Compound	Space group	System	Theory	Remark	Result
Ca$_{3}$WO$_{6}$	R-3, no. 148	-	r2SCAN meta-GGA	-	square root of the per-axis mean-square displacement (MSD) of Ca at 0 K 0.045 Å; square root of the per-axis mean-square displacement (MSD) of W at 0 K 0.028 Å; square root of the per-axis mean-square displacement (MSD) of O at 0 K 0.056 Å
Hg$_{2}$CdS$_{3}$	Cmc2$_{1}$, no. 36	mobile electrons	r2SCAN with spin–orbit coupling	The undoped crystal's own electrons and holes change the coefficient by 10 μV/K or more up to 10¹⁸ per cm³ at 900 K, and the second set's often at heavier doping and lower temperature too. Those values hang on the gap, and on giving electrons and holes the same relaxation time. r2SCAN usually makes a gap too narrow. HSE06 gives these bands a gap of 1.02 eV	maximum PF/τ at 300 K 0.94 ×10¹⁰ W/(m K² s); maximum PF/τ at 600 K 2.7 ×10¹⁰ W/(m K² s); maximum PF/τ at 900 K 5.0 ×10¹⁰ W/(m K² s)
CeMgNi4	F-43m	-	r2SCAN meta-GGA	-	mean on-site interatomic force constant (IFC) for Ce 131 N/m; mean on-site interatomic force constant (IFC) for Mg 83 N/m; mean on-site interatomic force constant (IFC) for Ni 119 N/m
Zn2CoWO6	R3	-	r2SCAN+U	-	vibrational Helmholtz energy A$_{vib}$ at 50 K 63 meV/atom; vibrational Helmholtz energy A$_{vib}$ at 100 K 61 meV/atom; vibrational Helmholtz energy A$_{vib}$ at 200 K 50 meV/atom; vibrational Helmholtz energy A$_{vib}$ at 298 K 32 meV/atom; vibrational Helmholtz energy A$_{vib}$ at 600 K -61 meV/atom; vibrational Helmholtz energy A$_{vib}$ at 1000 K -240 meV/atom
lithium niobate-type ZnGeO$_{3}$	-	p-type conduction	HSE06 with spin–orbit coupling	-	Seebeck coefficient S at T = 600 K and doping concentration 1e+18 cm⁻³ 803 μV K⁻¹; Seebeck coefficient S at T = 600 K and doping concentration 1e+19 cm⁻³ 605 μV K⁻¹; Seebeck coefficient S at T = 600 K and doping concentration 1e+20 cm⁻³ 407 μV K⁻¹; Seebeck coefficient S at T = 600 K and doping concentration 1e+21 cm⁻³ 210 μV K⁻¹
BaAu2	P6/mmm	holes	HSE06 with spin–orbit coupling	-	Seebeck coefficient S at T = 300 K and doping concentration 1e+18 cm⁻³ -6 μV K⁻¹; Seebeck coefficient S at T = 300 K and doping concentration 1e+19 cm⁻³ -6 μV K⁻¹; Seebeck coefficient S at T = 300 K and doping concentration 1e+20 cm⁻³ -5 μV K⁻¹; Seebeck coefficient S at T = 300 K and doping concentration 1e+21 cm⁻³ -6 μV K⁻¹
Ag$_{3}$ZrF$_{7}$	Cm, no. 8	mobile electrons	HSE06 with spin–orbit coupling	-	Seebeck coefficient S at T = 600 K and doping concentration 1e+18 cm⁻³ -538 μV K⁻¹; Seebeck coefficient S at T = 600 K and doping concentration 1e+19 cm⁻³ -341 μV K⁻¹; Seebeck coefficient S at T = 600 K and doping concentration 1e+20 cm⁻³ -158 μV K⁻¹; Seebeck coefficient S at T = 600 K and doping concentration 1e+21 cm⁻³ -44 μV K⁻¹
Tl2TiF6	P-3m1	-	r2SCAN meta-GGA	-	cell volume per atom 16.1 A^3/atom
AgZnGaSe$_{3}$	Cm, no. 8	mobile electrons	r2SCAN with spin–orbit coupling	The undoped crystal's own electrons and holes change the coefficient by 10 μV/K or more up to 10¹⁸ per cm³ at 900 K, and the second set's often at heavier doping and lower temperature too. Those values hang on the gap, and on giving electrons and holes the same relaxation time. r2SCAN usually makes a gap too narrow. HSE06 gives these bands a gap of 1.14 eV	Seebeck coefficient S at T = 300 K and doping concentration 1e+18 cm⁻³ -214 μV K⁻¹; Seebeck coefficient S at T = 300 K and doping concentration 1e+19 cm⁻³ -74 μV K⁻¹; Seebeck coefficient S at T = 300 K and doping concentration 1e+20 cm⁻³ -23 μV K⁻¹
Cu$_{2}$ZnSiSe$_{4}$	I-42m, no. 121	mobile electrons	HSE06 with spin–orbit coupling	-	Seebeck coefficient S at T = 300 K and doping concentration 1e+18 cm⁻³ -253 μV K⁻¹; Seebeck coefficient S at T = 300 K and doping concentration 1e+19 cm⁻³ -95 μV K⁻¹; Seebeck coefficient S at T = 300 K and doping concentration 1e+20 cm⁻³ -45 μV K⁻¹
LuWO$_{4}$Cl	P-1, no. 2	-	HSE06 hybrid DFT	-	clamped-ion dielectric permittivity ε(∞) 3.31; refractive index 1.82; birefringence Δn 0.064; optical reflectivity at photon energies below E$_{g}$ 0.084; α$_{e}$ 12.2 Å³ per formula unit
Cs$_{2}$Lu$_{7}$CCl$_{18}$	R-3, no. 148	-	r2SCAN+rVV10	has imaginary modes; without LO-TO splitting	ω$_{max}$(Γ) 452 1/cm